According to r²SCAN, the (101) surface of La2Rh3IrGe4 (space group P-4m2, #115) (top layer 2 Rh, then 2 Ge) has a vacuum work function of 4.87 eV.

According to r²SCAN, the (001) surface of La2Mg4IrPd (space group Amm2) (ending in La over 2 Mg and Pd) has a vacuum work function of 2.72 eV.

According to r²SCAN, the (011) surface of SrRhPt (space group Imma) (ending in Pt over Sr) has a vacuum work function of 2.99 eV.

At the r²SCAN level, the (0001) surface of Nd3CuSnS7 (space group P6_3, #173) (top layer a half-occupied layer of S, then S) shows a vacuum work function of 5.57 eV.

According to r²SCAN, the (112) surface of La5Si3 (space group I4/mcm, #140) (top layer 2 La, then La) has a vacuum work function of 2.57 eV.

At the r²SCAN level, the (111) surface of SrPd3O4 (space group Pm-3n, #223) (top layer Pd3O4, then Sr) shows a vacuum work function of 5.05 eV.

At the r2SCAN+rVV10 level, the (001) surface of RhBi3 (space group Pnma, #62) (top layer Bi, then Bi and Bi) shows a vacuum work function of 3.94 eV.

At the r²SCAN level, the (001) surface of NbP (space group I41md) (ending in P over Nb) shows a vacuum work function of 5.54 eV.

At the r²SCAN level, the (100) surface of Ca3Ir4Si4 (space group I-43m, #217) (top layer a half-occupied layer of Ca, then 2 Ir) shows a vacuum work function of 2.67 eV.

At the r²SCAN level, the (101) surface of CrNi2Ir (space group I-4m2, #119) (top layer a half-occupied layer of Ni, then Ni and Ir) shows a vacuum work function of 4.70 eV.

According to r²SCAN, the (110) surface of PrFeGe3 (space group I4mm, #107) (top layer PrFeGe, then 2 Ge) has a vacuum work function of 3.61 eV.

According to r²SCAN, the (001) surface of BaMg2Pt2 (space group I4/mmm, #139) (top layer Ba, then Pt) has a vacuum work function of 2.32 eV.

According to r²SCAN, the (110) surface of Ga3Al (space group Cmmm) (ending in GaAl over 2 Ga) has a vacuum work function of 4.14 eV.

According to r²SCAN, the (101) surface of La2Au (space group Pnma, #62) (top layer La, then Au) has a vacuum work function of 2.85 eV.

At the r²SCAN level, the (110) surface of alpha-Fe6Ga5 (top layer FeGa, then Fe) shows a vacuum work function of 4.23 eV.

According to r²SCAN, the (110) surface of L12 Fe3Pt (space group Pm-3m, #221) (top layer a half-occupied layer of Fe, then FePt) has a vacuum work function of 4.28 eV.

At the r2SCAN+rVV10 level, the (100) surface of Ta2PtSe7 (space group C2/m) (ending in Se over Se and Se) shows a vacuum work function of 5.22 eV.

According to r²SCAN, the (0001) surface of HoPtIn (space group P-62m) (ending in Pt2In3 over Ho3Pt) has a vacuum work function of 4.10 eV.

At the r²SCAN level, the (001) surface of Ni3PdSi4 (space group Pmm2, #25) (top layer NiPd, then 2 Si) shows a vacuum work function of 4.15 eV.

According to r²SCAN, the (0001) surface of Sc6VO12 (space group R-3, #148) (top layer 3 O, then 3 O and 3 Sc) has a vacuum work function of 6.56 eV.

At the r²SCAN level, the (010) surface of Ni5O4(AsO4)2 (space group C2/m, #12) (top layer Ni2O4, then NiO4As2) shows a vacuum work function of 4.84 eV.

At the r²SCAN level, the (101) surface of CePd2As2 (space group I4/mmm, #139) (top layer As, then Pd) shows a vacuum work function of 4.73 eV.

According to r²SCAN, the (101) surface of Y4Ni3Pt (space group Pm, #6) (top layer Y, then Y, Ni and Ni) has a vacuum work function of 2.62 eV.

At the r²SCAN level, the (010) surface of TiTaO4 (space group Cmmm, #65) (top layer O, then TiTaO2) shows a vacuum work function of 4.16 eV.